First-principles data

Zn₂Mg₅Ba (Immm) by r²SCAN => hyperbolic window width 0.00 eV, mean imaginary dielectric constant ε₂ due to interband transitions at wavelengths of 800 to 2500 nm 36